Calculated properties

Q: What does r2SCAN+rVV10 give for Sr2SnSeS3 in Ama2?
A: The electron density of states mass is 0.47 m_e, the effective density of conduction states at 300 K is 8.2e+18 per cm³, the distance to the next conduction band is 0.30 eV, the hole mass is 1.7 m_e, the hole density of states mass is 2.1 m_e and the effective density of valence states at 300 K is 7.5e+19 per cm³.

Task: estimate the r2SCAN+U result for KInUCl6 in P-31c.
Answer: electron density of states mass 22 m_e, effective density of conduction states at 300 K 2.5e+21 per cm³, distance to the next conduction band of its spin 0.00 eV, distance to the conduction bottom of the other spin 0.89 eV, hole mass 4.7 m_e and hole density of states mass 3.4 m_e

Task: estimate the r2SCAN+rVV10 result for KCeSe4 in P4/nbm.
Answer: electron density of states mass 4.4 m_e, effective density of conduction states at 300 K 2.3e+20 per cm³, distance to the next conduction band of its spin 0.00 eV, hole mass 29 m_e, hole density of states mass 16 m_e and effective density of valence states at 300 K 1.5e+21 per cm³

Task: estimate the r2SCAN result for Sr2CaNpN4 in Fmm2.
Answer: electron density of states mass 9.8 m_e, effective density of conduction states at 300 K 7.7e+20 per cm³, distance to the next conduction band of its spin 0.06 eV, hole density of states mass 29 m_e, effective density of valence states at 300 K 3.9e+21 per cm³ and distance to the next valence band of its spin 0.04 eV

Task: estimate the r2SCAN+U result for RbCr(SO4)2 in P-3.
Answer: electron density of states mass 28 m_e, effective density of conduction states at 300 K 3.7e+21 per cm³, distance to the next conduction band of its spin 0.00 eV, distance to the conduction bottom of the other spin 0.79 eV, hole mass 13 m_e and hole density of states mass 14 m_e

Q: What does r2SCAN+rVV10 give for C12H14O2 in P-1?
A: The electron density of states mass is 6.1 m_e, the effective density of conduction states at 300 K is 3.8e+20 per cm³, the distance to the next conduction band is 0.07 eV, the hole mass is 5.6 m_e, the hole density of states mass is 6.7 m_e and the effective density of valence states at 300 K is 4.3e+20 per cm³.

Task: estimate the r2SCAN+U result for RbMgCrF6 in Imma.
Answer: electron density of states mass 4.2 m_e, effective density of conduction states at 300 K 2.2e+20 per cm³, distance to the next conduction band of its spin 0.83 eV, distance to the conduction bottom of the other spin 1.19 eV, hole mass 11 m_e and hole density of states mass 8.7 m_e

Q: What does r2SCAN give for Sr2BiTaO6 in P4mm?
A: The electron density of states mass is 2.7 m_e, the effective density of conduction states at 300 K is 1.1e+20 per cm³, the distance to the next conduction band is 0.31 eV, the hole mass is 0.45 m_e, the hole density of states mass is 1.8 m_e and the effective density of valence states at 300 K is 6.2e+19 per cm³.

Task: estimate the r2SCAN+U result for LaTiSi2O7 in C2.
Answer: electron density of states mass 7.2 m_e, effective density of conduction states at 300 K 4.9e+20 per cm³, distance to the next conduction band of its spin 0.06 eV, distance to the conduction bottom of the other spin 0.56 eV, hole mass 36 m_e and hole density of states mass 18 m_e

Task: estimate the r2SCAN+U result for TlMnAlF6 in Imma.
Answer: electron density of states mass 4.4 m_e, effective density of conduction states at 300 K 2.3e+20 per cm³, distance to the next conduction band of its spin 0.34 eV, hole density of states mass 26 m_e, effective density of valence states at 300 K 3.4e+21 per cm³ and distance to the next valence band of its spin 0.26 eV

Q: What does r2SCAN+rVV10 give for BaP2 in Pc?
A: The electron density of states mass is 0.59 m_e, the effective density of conduction states at 300 K is 1.1e+19 per cm³, the distance to the next conduction band is 0.33 eV, the hole mass is 0.96 m_e, the hole density of states mass is 1.1 m_e and the effective density of valence states at 300 K is 2.8e+19 per cm³.

Q: What does r2SCAN+rVV10 give for Ba2InSe4 in P-1?
A: The electron density of states mass is 2.0 m_e, the effective density of conduction states at 300 K is 7e+19 per cm³, the distance to the next conduction band is 0.00 eV, the hole mass is 2.1 m_e, the hole density of states mass is 3.7 m_e and the effective density of valence states at 300 K is 1.8e+20 per cm³.

Q: What does r2SCAN give for LiTiNiAl in F-43m?
A: The electron density of states mass is 5.7 m_e, the effective density of conduction states at 300 K is 3.4e+20 per cm³, the distance to the next conduction band is 0.55 eV, the hole mass is 1.3 m_e, the hole density of states mass is 7.8 m_e and the effective density of valence states at 300 K is 5.5e+20 per cm³.

Task: estimate the r2SCAN+rVV10 result for Cu2CdGeTe2Se2 in C2.
Answer: electron density of states mass 0.053 m_e, effective density of conduction states at 300 K 3.1e+17 per cm³, distance to the next conduction band 1.49 eV, hole mass 0.47 m_e, hole density of states mass 0.69 m_e and effective density of valence states at 300 K 1.4e+19 per cm³

Q: What does r2SCAN+rVV10 give for LiHgUCl6 in P312?
A: The electron density of states mass is 21 m_e, the effective density of conduction states at 300 K is 2.5e+21 per cm³, the distance to the next conduction band of its spin is 0.00 eV, the hole mass is 10 m_e, the hole density of states mass is 8.3 m_e and the effective density of valence states at 300 K is 6e+20 per cm³.

Q: What does r2SCAN give for ordered ZnSn0.5Ge0.5N2 in Pmn21?
A: The electron density of states mass is 0.14 m_e, the effective density of conduction states at 300 K is 1.3e+18 per cm³, the distance to the next conduction band is 2.16 eV, the hole mass is 0.89 m_e, the hole density of states mass is 1.4 m_e and the effective density of valence states at 300 K is 4.3e+19 per cm³.

Task: estimate the r2SCAN+U result for CrV2O6 in Pc.
Answer: electron density of states mass 5.9 m_e, effective density of conduction states at 300 K 3.6e+20 per cm³, distance to the next conduction band of its spin 0.00 eV, distance to the conduction bottom of the other spin 0.45 eV, hole mass 6.5 m_e and hole density of states mass 6.8 m_e

Task: estimate the r2SCAN+rVV10 result for Ca2BiAt in R-3m.
Answer: electron density of states mass 0.19 m_e, effective density of conduction states at 300 K 2e+18 per cm³, distance to the next conduction band 1.35 eV, hole mass 1.0 m_e, hole density of states mass 1.6 m_e and effective density of valence states at 300 K 5e+19 per cm³

Task: estimate the r2SCAN result for Ba3UN4 in Fmm2.
Answer: electron density of states mass 8.5 m_e, effective density of conduction states at 300 K 6.2e+20 per cm³, distance to the next conduction band 0.01 eV, hole mass 0.82 m_e, hole density of states mass 1.1 m_e and effective density of valence states at 300 K 2.9e+19 per cm³

Q: What does r2SCAN give for CsK2Ga9 in I-4m2?
A: The electron density of states mass is 0.84 m_e, the effective density of conduction states at 300 K is 1.9e+19 per cm³, the distance to the next conduction band is 0.60 eV, the hole mass is 0.25 m_e, the hole density of states mass is 2.6 m_e and the effective density of valence states at 300 K is 1.1e+20 per cm³.

Q: What does r2SCAN give for K3Rh(C2O4)2Cl2·4H2O in C2/m?
A: The electron density of states mass is 13 m_e, the effective density of conduction states at 300 K is 1.1e+21 per cm³, the distance to the next conduction band is 0.68 eV, the hole mass is 6.9 m_e, the hole density of states mass is 8.8 m_e and the effective density of valence states at 300 K is 6.5e+20 per cm³.

Task: estimate the r2SCAN+rVV10 result for SrCaMgSbAs in Cmc21.
Answer: electron density of states mass 0.47 m_e, effective density of conduction states at 300 K 8e+18 per cm³, distance to the next conduction band 1.28 eV, hole mass 0.38 m_e, hole density of states mass 0.51 m_e and effective density of valence states at 300 K 9.1e+18 per cm³

Task: estimate the r2SCAN+U+rVV10 result for RbPbMnCl5 in C2/c.
Answer: electron density of states mass 2.1 m_e, effective density of conduction states at 300 K 7.8e+19 per cm³, distance to the next conduction band of its spin 0.18 eV, hole mass 2.1 m_e, hole density of states mass 2.9 m_e and effective density of valence states at 300 K 1.2e+20 per cm³

Task: estimate the r2SCAN+U result for CoTiWO6 in P-31c.
Answer: electron density of states mass 8.7 m_e, effective density of conduction states at 300 K 6.4e+20 per cm³, distance to the next conduction band of its spin 0.02 eV, hole mass 2.9 m_e, hole density of states mass 6.2 m_e and effective density of valence states at 300 K 3.8e+20 per cm³